Crystal, Space group, Method, Calculated band gap [eV]
LiBa3OsO6, #167, HSE06, 2.76
AgScCr2O8, #119, HSE06, 1.77
C7H5CuN3O2, #62, HSE06, 3.37
LaSbTe, #139, HSE06, 0.00